Calculated properties

DFT-PBEsol run on La3Mg, (111) film, about 9 Å thick, with Pt for the outermost La finished: density of states N(E) averaged over approximately E_F ± 0.2 eV = 0.655 states/eV per atom
PBE+D3(BJ) run on 1T-vanadium ditelluride finished: density of states N(E) averaged over approximately E_F ± 0.2 eV = 0.671 states/eV per atom, average Fermi velocity = 3.225 10⁵ m/s, spin polarization around the Fermi energy = 4.03 %, largest single-site spin moment (m_max) = 0.770 Bohr magnetons